Cd3HgS2Se2 [R3m, #160] (under biaxial strain of +2% in the (10-10) plane) was studied in HSE, where its computed lowest direct bandgap equals 0.983 eV, its elastic strain energy equals 5.285 meV/atom and its avg. in-plane stress (+ = tension) equals 1.548 GPa. Within revPBE0, SnBr2I2 [C2/c, #15] (under an applied pressure of 3 GPa) is found to have a computed lowest direct bandgap of 3.480 eV. Within GW (G0W0 from r2SCAN), CuAgAl2S2Se2 [P1, #1] is found to have a computed lowest direct bandgap of 2.313 eV. HfZrTiS6 [Cm, #8] (under uniaxial strain of +2.4% in the [010] direction, other dimensions fixed) was studied in DFT-LDA, where its computed lowest direct bandgap equals 0.415 eV. NaIrSSe [R3m, #160] was studied in HSE, where its computed lowest direct bandgap equals 1.935 eV. Within HSE, InGa2Al2As5 [I-4m2, #119] is found to have a computed lowest direct bandgap of 1.418 eV. Within TASK, ZnSiO3 [R32, #155] is found to have a computed lowest direct bandgap of 5.524 eV. SrAgPO4 [I-4, #82] was studied in HSE, where its computed lowest direct bandgap equals 4.440 eV.